First-principles data

Task: estimate the DFT (r2SCAN) result for SrLaO2(O2) (space group Cm).
Answer: bulk modulus 67 GPa

Q: What does DFT (r2SCAN) give for hafnium phosphide (Hf2P) (space group I4/mcm)?
A: The bulk modulus is 154 GPa.